| Crystal | Case | Functional | Remark | 31-site average of the O K-shell photoabsorption threshold E_th (0.25 Mb crossing, 1 eV smearing, calibrated to the experimental ZnO peak position) [eV] | 31-site minimum of the O K-shell photoabsorption threshold E_th (0.25 Mb crossing, 1 eV smearing, calibrated to the experimental ZnO peak position) [eV] | 31-site maximum of the O K-shell photoabsorption threshold E_th (0.25 Mb crossing, 1 eV smearing, calibrated to the experimental ZnO peak position) [eV] | 1σ scatter of the O K-edge XAS onset over 31 sites [eV] | Average O K-edge NEXAFS onset energy (5 sites each bonded to 1 In and 2 Ga, 0.25 Mb cross-section criterion, 1 eV broadening, aligned using the experimental ZnO peak) [eV] |
|---|---|---|---|---|---|---|---|---|
| amorphous InGaZnO4 (cooled at 3 K/ps) | O atom (of those within 4 Å) whose 1s level changes most at an O vacancy (charge 0) | r2SCAN with a full core hole | such values missed their lab check; a learned potential made the glass; some sites may ionize in a larger cell; some sites include a lasting rearrangement of the glass | 531.87 | 531.04 | 533.02 | 0.50 | 532.07 |